Simulation summary

H5PCl2 in Imm2, no. 44 | vdW-DF2 | electron effective mass 0.48 m_e
C12H16CdN2S8 in C2/m, no. 12, +1.6% biaxial strain in the (010) plane, other dimensions held | HSE06+D3(BJ) | calculated smallest direct gap 2.393 eV
β-MoSi2 in P6222 | TPSS | median energy of the optical transitions 3.012 eV
Mg5HgS4Se2 in P3m1, no. 156, -4.5% biaxial strain in the (11-20) plane | LAK | onset of strong absorption (10 per μm) 3.822 eV | reflectance at 589 nm 15.60 % | refractive index at 589 nm 2.290 | extinction coefficient at 589 nm 0.171 | refractive index at 193 nm 3.005 | extinction coefficient at 193 nm 1.119
Mg2Pb3Se3S2 in Imm2, no. 44, +1.5% uniaxial strain along [100] | GGA-PBEsol | electron effective mass 0.23 m_e
COS in R3m, no. 160 | GW (G0W0 from r2SCAN) | calculated band gap 8.9 eV
KNaCdSnS4 in I-4, +1.5% shear strain between [100] and [001] | r²SCAN | calculated smallest direct gap 2.490 eV
rhodium rhenium arsenide (Rh3ReAs4) in Pm, no. 6 | GGA-PBEsol | density of states within about 0.2 eV of the Fermi level 0.546 states/eV per atom
Ge2Te3 in P-31m, +0.5% uniaxial strain along [0001] | HSE | density of states within about 0.2 eV of the Fermi level 0.305 states/eV per atom
manganese fluoride (MnF6) in R-3, no. 148 | r2SCAN+D3(BJ) | magnetic moment 0.1 μB/atom
Ag6BiSbO8 in R3, no. 146 | r²SCAN | density of states within about 0.4 eV of the Fermi level 0.367 states/eV per atom
Ni3IrPt4 intermetallic in I4/mmm, no. 139 | SevenNet-l3i5 (machine-learned potential) (remark: without LO-TO splitting) | highest zone-center phonon 234 cm-1